Crystal  Symmetry  Theory  Result  experiment
Na<sub>3</sub>HO  R-3  rev-vdW-DF2  V/N 17 A^3/atom  -
pseudowollastonite-type barium germanate  -  r²SCAN, of the electrons alone, at long wavelengths  index of refraction (n) 1.705; Δn 0.061  BaGeO3 (hexagonal): refractive index = 1.678 (at 589 nm, least principal value)
AgNO<sub>3</sub>·H<sub>2</sub>O  C2  DFT-r2SCAN  energy separation between the highest and second-highest valence bands at the VBM k-point 0.03 eV; minimum splitting between the top two valence bands near the VBM 0.02 eV; avg. intralayer hole eff. mass 2.08 mₑ  -
Th(UO<sub>2</sub>)<sub>6</sub>(SO<sub>4</sub>)<sub>8</sub>  Fm-3  DFT-r2SCAN  calculated density 3.58 g/cm³; energy relative to the most stable decomposition products 40 meV per atom; cohesive energy per atom 5.48 eV per atom  -
Tl<sub>3</sub>Sb  Pm-3m  DFT-r2SCAN  calculated density 10.05 g/cm³; energy relative to the most stable decomposition products 51 meV per atom; cohesive energy per atom 2.20 eV per atom; DOS(E<sub>F</sub>) 0.52 per eV per atom  -
RbPt<sub>2</sub>Be<sub>2</sub>  I4/mmm  DFT-r2SCAN  heat of formation -0.2 eV per atom  -
LuY<sub>3</sub>Te<sub>4</sub>  Pm-3m  DFT-r2SCAN  magnetic moment per atom 0.0 μB per atom  -
2H-molybdenum diselenide  -  r²SCAN+D4  magnetic moment per atom 0.0 μB per atom  -